| compound | case | functional | remark | infrared intensity (per cell, field normal to the surface) [km/mol] |
|---|---|---|---|---|
| α-cristobalite SiO₂(101) surface with 4.9 single silanol groups per nm² | band of the torsion of OH bonded to Si (one mode per cell) at the reacting site after the step O-Ru(C5H5)* + H2O + H2O → O-Ru(OH)* + CpH + H2O (earlier: RuCp2 binds at O-H and loses Cp as CpH), 1.6 nm² cell | rev-vdW-DF2 | not checked against measurements; the product may have lower forms | 3.8 |